HISS predicts that the Ir_{Ga} defect in GaP (spin-polarized, total moment 3 μB at charge state -1 and 2 μB at charge state -2) (remark: the spin is unsure; such values missed their lab check) has an emission FWHM at 0 K for electron capture in charge state -1 of 0.14 eV and a full width at half maximum of the emission band at 0 K for hole capture at charge -2 of 0.15 eV. rev-vdW-DF2 predicts that inward diffusion of Cl at the Si-terminated C54-TiSi2(111) surface (axes a < b < c, 1.5 Cl atoms/nm², from its most stable site on the surface to that 2.15 to 4.3 Å deep) (remark: not checked against measurements; the clean surface is partly reconstructed; the saddle leads to a state with a displaced host atom) has an Ea (overall, without ZPE) of 4.88 eV and a ZPE-corrected barrier minus uncorrected barrier of 0 eV.